Computed values

interstitial Co in a-SiN:H with 20 at.% H, E_F = E_CBM − E_g/2 / HSE06 on r2SCAN geometries (remark: not checked against measurements; the glass is a bond-switching model; no lower charge was tried) / stable charge state q: 1 e
an extra Be atom in amorphous InGaZnO4, Fermi level at mid-gap / PBEsol on r2SCAN geometries (remark: not checked against measurements; a learned potential made the glass) / stable charge state q: 2 e
amorphous ZrSiO4 with one added K atom, E_F = E_CBM − E_g/2 / r2SCAN+rVV10 on r2SCAN geometries (remark: not checked against measurements; a learned potential made the glass) / stable charge state q: 1 e
amorphous Nb2O5 with one added Li atom, E_F = E_CBM − E_g/2 / r2SCAN+rVV10 on r2SCAN geometries (remark: not checked against measurements; a learned potential made the glass) / stable charge state q: 1 e
single interstitial K atom in a-SiOCN:H with 11% H, E_F = E_CBM − E_g/2 / HSE06 on r2SCAN geometries (remark: not checked against measurements; the glass is a bond-switching model) / stable charge state q: 1 e
SiC [P63mc], S on C's site at the Si core of the basal 30° Shockley partial, 4H polytype, Burgers vector 1/3⟨1-100⟩, line along ⟨11-20⟩, glide plane (0001), core structure: glide set, with its core atoms paired along the line, one defect per 12.3 Å of line / HSE06 on r2SCAN geometries (remark: not checked against measurements) / lowest-formation-energy charge state in the dislocation core, E_F at midgap: 2 e / thermodynamically stable defect charge state in bulk, midgap Fermi level: 2 e / charge transition level ε(+2/+1) at the dislocation core, relative to the bulk VBM: 2.40 eV / charge transition level ε(+1/0) at the dislocation core, relative to the bulk VBM: 2.78 eV / charge transition level ε(+2/+1) in the bulk, relative to the VBM: 2.59 eV / charge transition level ε(+1/0) in the bulk, relative to the VBM: 2.80 eV
amorphous Al2O3 with one added Na atom, E_F = E_CBM − E_g/2 / PBEsol on r2SCAN geometries (remark: not checked against measurements; a learned potential made the glass) / stable charge state q: 1 e
amorphous TiO2 with one added Al atom, E_F = E_CBM − E_g/2 / PBEsol on r2SCAN geometries (remark: not checked against measurements; a learned potential made the glass) / stable charge state q: 3 e
an extra Cd atom in fluorosilicate glass (SiOF) with 7% F, Fermi level at mid-gap / HSE06 on r2SCAN geometries (remark: not checked against measurements; the glass is a bond-switching model; no lower charge was tried) / stable charge state q: 0.00 e
interstitial Na in a-SiN:H with 20 at.% H, E_F = E_CBM − E_g/2 / HSE06 on r2SCAN geometries (remark: not checked against measurements; the glass is a bond-switching model; the guest binds to a flaw of the glass in some cells) / stable charge state q: 1 e
interstitial Cs in a-SiN:H with 20 at.% H, E_F = E_CBM − E_g/2 / HSE06 on r2SCAN geometries (remark: not checked against measurements; the glass is a bond-switching model; the guest binds to a flaw of the glass in some cells) / stable charge state q: 1 e
In dissolved interstitially in low-k organosilicate glass (SiCOH) with two CH3 groups for every three Si, E_F = E_CBM − E_g/2 / HSE06 on r2SCAN geometries (remark: not checked against measurements; the glass is a bond-switching model) / stable charge state q: 1 e
Si [Fd-3m], interstitial ruthenium atom at a pure-edge Lomer dislocation, Burgers vector 1/2⟨110⟩, line along ⟨110⟩, glide plane (001), core structure: 5/7 ring, one defect per 15.4 Å of line / HSE06 on r2SCAN geometries (remark: not checked against measurements; the crystal between the cell's cores is strongly sheared) / lowest-formation-energy charge state in the dislocation core, E_F at midgap: 0.00 e / thermodynamically stable defect charge state in bulk, midgap Fermi level: 0.00 e / charge transition level ε(0/-1) at the dislocation core, relative to the bulk VBM: 0.61 eV / charge transition level ε(-1/-2) at the dislocation core, relative to the bulk VBM: 0.87 eV / charge transition level ε(+1/0) in the bulk, relative to the VBM: 0.12 eV / charge transition level ε(0/-1) in the bulk, relative to the VBM: 1.14 eV
amorphous SiO2 with one added Ba atom, E_F = E_CBM − E_g/2 / r2SCAN+rVV10 on r2SCAN geometries (remark: not checked against measurements; a learned potential made the glass) / stable charge state q: 2 e
Ge [Fd-3m], Sb_Ge at a Lomer edge dislocation, Burgers vector 1/2⟨110⟩, line along ⟨110⟩, glide plane (001), core structure: 5/7 ring, one defect per 16.1 Å of line / HSE06 on r2SCAN geometries (remark: not checked against measurements; an electronic state is unsure; the crystal between the cell's cores is strongly sheared) / lowest-formation-energy charge state in the dislocation core, E_F − E_V = 12% of E_g: 1 e / lowest-formation-energy charge state in the bulk crystal, E_F − E_V = 12% of E_g: 1 e
an extra Na atom in amorphous SiO2 of low density, Fermi level at mid-gap / PBEsol on r2SCAN geometries (remark: not checked against measurements; the glass is a bond-switching model) / stable charge state q: 1 e
amorphous Si3N4 with one added Rb atom, E_F = E_CBM − E_g/2 / HSE06 on r2SCAN geometries (remark: not checked against measurements; a learned potential made the glass; the guest binds to a flaw of the glass in some cells) / stable charge state q: 1 e
interstitial K in phosphosilicate glass, one P to every eight Si, E_F = E_CBM − E_g/2 / DD-PBE0 on r2SCAN geometries (remark: not checked against measurements; the glass is a bond-switching model) / stable charge state q: 1 e
added copper atom in sp²-hybridized amorphous BN, E_F = E_CBM − E_g/2 / HSE06 on r2SCAN geometries (remark: not checked against measurements; the glass is a bond-switching model; the guest binds to a flaw of the glass in some cells) / stable charge state q: 1 e
extra antimony atom in fluorosilicate glass (SiOF) with F content of 7%, E_F = E_CBM − E_g/2 / r2SCAN meta-GGA (remark: not checked against measurements; the glass is a bond-switching model) / stable charge state q: 0.00 e
GaAs [F-43m], Mg substituting for Ga at the Ga core of a 30° Shockley partial, Burgers vector 1/6⟨112⟩, line along ⟨110⟩, glide plane (111), core structure: glide set, with its core atoms paired along the line, one defect per 16.0 Å of line / HSE06 on r2SCAN geometries (remark: not checked against measurements) / lowest-formation-energy charge state in the dislocation core, E_F at midgap: -1 e / thermodynamically stable defect charge state in bulk, midgap Fermi level: -1 e
additional zinc atom in an a-C:H matrix with 36 atomic percent hydrogen, E_F = E_CBM − E_g/2 / DD-PBE0 on r2SCAN geometries (remark: not checked against measurements; the glass is a bond-switching model; no lower charge was tried) / stable charge state q: 0.00 e
an extra In atom in amorphous SiBCN with 8% H, Fermi level at mid-gap / r2SCAN meta-GGA (remark: not checked against measurements; the glass is a bond-switching model; the guest binds to a flaw of the glass in some cells) / stable charge state q: 1 e
amorphous Si3N4 with one added Ga atom, E_F = E_CBM − E_g/2 / PBEsol on r2SCAN geometries (remark: not checked against measurements; a learned potential made the glass; the guest binds to a flaw of the glass in some cells) / stable charge state q: 1 e
one Sb interstitial in organosilicate glass (SiCOH) with one CH3 per Si, E_F = E_CBM − E_g/2 / r2SCAN+rVV10 on r2SCAN geometries (remark: not checked against measurements; the glass is a bond-switching model) / stable charge state q: 0.00 e
extra lithium atom in porous organosilicate glass (SiCOH) with a 2:3 methyl-to-Si ratio, E_F = E_CBM − E_g/2 / r2SCAN meta-GGA (remark: not checked against measurements; the glass is a bond-switching model) / stable charge state q: 1 e
one additional Li atom in an amorphous SiOₓ network with x = 1.5, E_F = E_CBM − E_g/2 / r2SCAN meta-GGA (remark: not checked against measurements; the glass is a bond-switching model) / stable charge state q: 1 e
an extra Cs atom in amorphous Si3N4, Fermi level at mid-gap / r2SCAN meta-GGA (remark: not checked against measurements; a learned potential made the glass; the guest binds to a flaw of the glass in some cells) / stable charge state q: 1 e
amorphous SiO2 with one added Mn atom, E_F = E_CBM − E_g/2 / r2SCAN meta-GGA (remark: not checked against measurements; a learned potential made the glass) / stable charge state q: 1 e
an extra Ga atom in fluorosilicate glass (SiOF) with 7% F, Fermi level at mid-gap / PBEsol on r2SCAN geometries (remark: not checked against measurements; the glass is a bond-switching model) / stable charge state q: 1 e
amorphous Zr2Al2O7 with one added Al atom, E_F = E_CBM − E_g/2 / r2SCAN+rVV10 on r2SCAN geometries (remark: not checked against measurements; a learned potential made the glass) / stable charge state q: 3 e
interstitial Li in phosphosilicate glass, one P to every eight Si, E_F = E_CBM − E_g/2 / r2SCAN+rVV10 on r2SCAN geometries (remark: not checked against measurements; the glass is a bond-switching model) / stable charge state q: 1 e